First-principles data

[DFT (PBEsol)] trigonal Ba3Au2Cd2As4 (barium gold cadmium arsenide) in P-3m1, #164: E_f = -0.81 eV/atom
[DFT (LDA)] InAlTe3 in Cmc21 (remark: without LO-TO splitting): highest phonon wavenumber at q = 0 (without LO–TO splitting) = 342 cm^-1
[TPSS] tetragonal MoCo intermetallic in P4/mmm, #123, (001)-plane biaxial strain: -1%: electronic density of states near the Fermi level (within about 0.2 eV) = 0.599 states/eV per atom, avg. Fermi velocity v_F = 5.740 10⁵ m/s, strain energy E_s = 4.184 meV/atom, average in-plane stress (σ_xx + σ_yy)/2 (tensile > 0) = -5.170 GPa
[WC] tetragonal Cu2GaAlS4 (copper gallium aluminum sulfide) in I-4, #82: E_f = -0.75 eV/atom
[DFT (r2SCAN)] rhombohedral LuNaSSe in R-3m, #166: static dielectric constant = 12.9
[DFT (r2SCAN)] BaCa3Te4 in P4/mmm: orientationally averaged effective hole mass (harmonic average) = 0.373 m0
[hybrid DFT (HSE06)] Cs2AuAs in Cmcm: calculated band-gap energy = 1.47 eV
[DFT (PBEsol)] triclinic Cs2Cd3Zr2S8 (cesium cadmium zirconium sulfide) in P-1, #2 (remark: without LO-TO splitting): highest phonon wavenumber at q = 0 (without LO–TO splitting) = 392 cm^-1
[DFT (r2SCAN)] monoclinic Li6YLuAs4 (lithium yttrium lutetium arsenide) in C2/m, #12, (100)-plane biaxial strain: +2%: calculated E_g (direct) = 0.476 eV
[PET-OMat-S (machine-learned potential)] orthorhombic ordered In0.25Al0.75N in Amm2, #38: cell volume per atom = 11.9 Å³ per atom
[DFT (PBEsol)] full-Heusler Co2FeGe, uniaxial strain ε = -1.2% along [110]: cell volume per atom = 11.2 Å³ per atom
[DFT (LDA)] trigonal Al3C4Si2Ti3 in P-3m1, #164: electronic density of states near the Fermi level (within about 0.4 eV) = 0.284 states/eV per atom
[DFT (r2SCAN)] IrInS in Pmn21: calculated density = 10.12 g/cm3, average nearest-neighbor distance ⟨d_NN⟩ = 2.420 Å, lattice parameter along the a axis = 3.037 Å, unit cell dimension b = 5.729 Å, unit-cell parameter c = 6.392 Å, mean bond length between the In site and its 6 nearest neighbours = 2.825 Å
[HSEsol] triclinic GaKS3SeSi in P1, #1: lowest zone-center optical phonon frequency (negative if imaginary) = 52.77 cm^-1
[Tersoff (force field)] orthorhombic CSi3 in Imm2, #44 (remark: without LO-TO splitting): highest phonon wavenumber at q = 0 (without LO–TO splitting) = 1251 cm^-1
[hybrid DFT (HSE06)] K4GaI5 in I4: calculated band-gap energy = 3.87 eV
[DFT (PBEsol)] orthorhombic BaYAgSe3 (barium yttrium silver selenide) in Cmcm, #63: E_f = -1.58 eV/atom
[HISS] rhombohedral CsSTeY in R3m, #160 (remark: without LO-TO splitting): highest phonon wavenumber at q = 0 (without LO–TO splitting) = 241 cm^-1
[SevenNet-0 (machine-learned potential)] TiP-type AsZr in P63/mmc, #194, starting from the P63/mmc structure: E_f = -1.14 eV/atom
[optB88-vdW] orthorhombic Ca4IrN4Rh2Ru in Fmmm, #69 (remark: doubtful: it includes the strain energy of another functional's geometry): E_f = -0.76 eV/atom
[mTASK] trigonal Cs3LiMoO8W in P3m1, #156 (remark: doubtful): electron effective mass m* = 5.86 m0
[hybrid DFT (HSE06)] tetragonal HfRh2Zn intermetallic in P4/mmm, #123: E_f = -1.02 eV/atom
[DFT (PBEsol)] Al3BN4 in P-43m, -0.5% biaxial strain in the (110) plane: static dielectric constant = 9.8
[SevenNet-0 (machine-learned potential)] tetragonal As4Cu2GeSn in I-4, #82: cell volume per atom = 23.6 Å³ per atom